formula	symmetry	system	method	surface energy σ [J/m^2]
NbTl₃S₄	Pnma, #62	(011) face	r2SCAN+rVV10	0.25